Simulation summary

1. gas-phase reaction Ti(NMe2)4(C2H4) → Ti(NMe2)4 + C2H4: PBE0-D3(BJ) (remark: a ligand is only loosely held) shortest Ti-C separation between the reactant's central atom and its leaving ligand 4.211 Å, longest Ti-C bond length to the leaving ligand in the reactant 4.477 Å, total WMBO to the leaving ligand 0.00, total Bader charge of the departing ligand in the reactant complex 0.00 e, electronic dissociation energy to unrelaxed fragments 20 kJ/mol
2. the gas-phase reaction TiCp(OMe)3 → Ti(OMe)3 + Cp: PBE0-D3(BJ) shortest Ti-C separation between the reactant's central atom and its leaving ligand 2.373 Å, longest Ti-C bond length to the leaving ligand in the reactant 2.395 Å, total WMBO to the leaving ligand 1.08, total Bader charge of the departing ligand in the reactant complex -0.45 e, electronic dissociation energy to unrelaxed fragments 425 kJ/mol